Simulation summary

Within RPA@r2SCAN, hexagonal Nb4GaC2As (P-6m2, #187) is found to have an energy of formation of -0.7 eV/atom.
Within MACE-MPA-0 (machine-learned potential), tetragonal PSeO (I4/mmm, #139) is found to have an energy of formation of -0.1 eV/atom.
Within DFT-LDA, hexagonal IrCo6Pt (P-6m2, #187) is found to have an energy of formation of 0.0 eV/atom.
Within DFT-LDA, cubic Ca2HfMoO6 (Fm-3m, #225) is found to have an energy of formation of -3.2 eV/atom.
Within SevenNet-0 (machine-learned potential), tetragonal Co3Ga2Al (I4/mmm, #139) (I4/mmm order with 67% unlike pairs) is found to have an energy of formation of -0.4 eV/atom.
TaTi2Cr4Mo (Pmmm) was studied in DFT (PBEsol), where its energy of formation equals 0.1 eV/atom.
Within r2SCAN meta-GGA, cubic Sn7Te (Fm-3m, #225) is found to have an energy of formation of 0.2 eV/atom.
As measured, VO (cubic, Fm-3m) has a formation enthalpy of -432 kJ/mol. Within revTPSS, hexagonal vanadium monoxide (P63mc, #186) is found to have an energy of formation of -1.6 eV/atom.
tetragonal BaIr2B2 (I4/mmm, #139) was studied in PET-OMat-S (machine-learned potential), where its energy of formation equals -0.5 eV/atom.
cubic Cs3AsF6 (Fm-3m, #225) was studied in MS2 (remark: doubtful: it includes the strain energy of another functional's geometry), where its energy of formation equals -2.5 eV/atom.
Within SevenNet-l3i5 (machine-learned potential), tetragonal LiAgGeN2 (P-4m2, #115) is found to have an energy of formation of 0.2 eV/atom.
Within r2SCAN meta-GGA, tetragonal YZrPt2 (P4/mmm, #123) is found to have an energy of formation of -1.2 eV/atom.
cubic HfFe4Pd (F-43m, #216) was studied in HSE06 hybrid DFT, where its energy of formation equals -0.2 eV/atom.
Within r2SCAN meta-GGA, tetragonal Sc4In2GaN7 (I4mm, #107) is found to have an energy of formation of -1.2 eV/atom.
Within r2SCAN meta-GGA, tetragonal MnAg2Ga (P4/mmm, #123) (remark: doubtful: it includes the strain energy of another functional's geometry) is found to have an energy of formation of 0.0 eV/atom.
Within PET-OMat-S (machine-learned potential), orthorhombic Nb11Ta (Cmmm, #65) is found to have an energy of formation of 0.0 eV/atom.
L-Mg2NF was studied in r2SCAN meta-GGA, where its energy of formation equals -2.1 eV/atom.
Within mBEEF, hexagonal HfIrSn (P-62m, #189) is found to have an energy of formation of -0.8 eV/atom.
Within r2SCAN+rVV10, triclinic ZrVMo2N4 (P-1, #2) is found to have an energy of formation of -1.0 eV/atom.
Within r2SCAN meta-GGA, orthorhombic Sn2GeTe3 (Immm, #71) is found to have an energy of formation of -0.2 eV/atom.
Within r2SCAN+rVV10, monoclinic HfZr2VTe8 (P2/m, #10) is found to have an energy of formation of -0.9 eV/atom.
PbMn2S6 (P-31m) was studied in HSE06 hybrid DFT (remark: not the ground state), where its energy of formation equals -0.2 eV/atom.
Mg2NiSe4 (Imma) was studied in SCAN (remark: doubtful: it includes the strain energy of another functional's geometry), where its energy of formation equals -0.7 eV/atom.
orthorhombic MoSi3C4 (Fmm2, #42) (Amm2 order) was studied in MACE-MPA-0 (machine-learned potential), where its energy of formation equals 0.1 eV/atom.